Computed values

Zr4AlC3 (space group P63/mmc), (10-11) surface | r²SCAN | surface energy: 2.10 J/m2
BaAg (space group Pnma), (001) surface | r2SCAN+rVV10 | surface energy: 0.57 J/m2
Pt5B2(1 0 0) surface (space group C2/c) | r²SCAN | surface energy: 1.39 J/m2
Sn2Cd15Sr2(12-32) surface (space group R-3m) | r²SCAN | surface energy: 0.62 J/m2
Pd3Mn2(1 0 7) surface (space group I4/mmm) | r²SCAN | surface energy: 1.61 J/m2
Ge3Si13(1 0 0) surface (space group P1) | r²SCAN (remark: may be polar) | surface energy: 1.58 J/m2
calcium wolframate(1 0 1) surface (space group I41/a) | r2SCAN+rVV10 | surface energy: 0.88 J/m2
TlEr3S(3 0 1) surface (space group Pnma) | r²SCAN | surface energy: 1.09 J/m2
Zr2Te3(0 1 0) surface (space group C2/m) | r²SCAN | surface energy: 0.34 J/m2
CuSc3(2 1 0) surface (space group Pnma) | r²SCAN | surface energy: 1.51 J/m2
Co12Lu2P7(10-10) surface (space group P-6) | r²SCAN | surface energy: 1.95 J/m2
MnMg3Te4(1 1 4) surface (space group P-4m2) | r²SCAN | surface energy: 0.39 J/m2
Ta5Si3N (space group P63/mcm), (21-31) surface | r²SCAN | surface energy: 2.35 J/m2
La5SbTe4(0 0 1) surface (space group I4/m) | r2SCAN+rVV10 | surface energy: 0.62 J/m2
Cs2NaSbCl6 double perovskite (space group Fm-3m), (331) surface | r2SCAN+rVV10 (remark: perhaps lowered by a distortion) | surface energy: 0.32 J/m2
stannite-type GaZn2CuS4(1 0 2) surface | r2SCAN+rVV10 | surface energy: 0.74 J/m2
GaZnPt2(1 0 1) surface (space group P4/mmm) | r2SCAN+rVV10 | surface energy: 1.60 J/m2
Sc7Al3 (space group Immm), (105) surface | r²SCAN | surface energy: 1.29 J/m2
Nd5CuBi3 (space group P63/mcm), (10-12) surface | r2SCAN+rVV10 | surface energy: 1.04 J/m2
Co6ScGe6(10-10) surface (space group P6/mmm) | r²SCAN | surface energy: 1.57 J/m2
Zn2BaO3(1 1 0) surface (space group Immm) | GGA-PBEsol | surface energy: 0.85 J/m2
MgAg2SiS4(0 1 1) surface (space group Pc) | r2SCAN+rVV10 (remark: perhaps lowered by a distortion) | surface energy: 0.49 J/m2
Al4RhCeSi2(1 0 0) surface (space group P4/mmm) | r²SCAN | surface energy: 1.25 J/m2
Ga7Cu2Rh(0 0 1) surface (space group P4/mnc) | r²SCAN | surface energy: 0.94 J/m2